Computed values

Na2Pd3O4 (Immm), neutral Na vacancy, 36-atom cell by WC (remark: doubtful) => net spin moment of the cell 0.244 μB, largest spin moment on one atom 0.028 μB